| formula | space group | system | theory | remark | result | experiment |
|---|---|---|---|---|---|---|
| LiLaBi2 | P4/nmm | under uniaxial strain of +1.5% in the [110] direction | DFT-PBEsol | doubtful | near-Fermi-level density of states (DOS, window half-width ≈ 0.2 eV) 0.315 states/eV per atom; ΔE vs. the undeformed cell 0.733 meV atom⁻¹ | - |
| AuHO2 | - | sheet, +1.5% uniaxial strain along the shortest lattice vector, other dimensions fixed | PBE0@PBE | doubtful | VBM depth below vacuum 7.99 eV | - |
| ZnTe | P63mc | - | DFT-PBEsol | - | unit-cell parameter a 4.288 angstrom; unit-cell parameter c 21.05 angstrom; mass density 5.734 g/cm^3; mean NN distance 2.626 angstrom; shortest center-to-vertex distance in the Zn coordination polyhedron 2.624 angstrom; longest Zn bond length in the first coordination shell 2.636 angstrom | ZnTe (F-43m): density 5.51 g/cm³ (300 K) |
| Ni2WSb | Fm-3m | - | DFT-PBE | without LO-TO splitting | ω_max(Γ) 156 1/cm | - |